At the HSE06's gap, shifted by Allen-Heine-Cardona theory (PBEsol) and a learned potential's expansion (of a structure that only it relaxed) level, trigonal Mg₃As₂ shows a calculated E_g(300 K) of 1.49 eV. As measured, Mg3As2 (cubic, Ia-3) has a band gap of 2.6 eV.

At the HSE06's gap, shifted by Allen-Heine-Cardona theory (PBEsol) and a learned potential's expansion (of a structure that only it relaxed) level, Sr3PCl3 (Pm-3m) shows a calculated E_g(300 K) of 2.32 eV.

According to HSE06's gap, shifted by Allen-Heine-Cardona theory (PBEsol) and a learned potential's expansion (of a structure that only it relaxed), cubic perovskite RbMgF₃ (Pm-3m) has a calculated E_g(300 K) of 8.58 eV.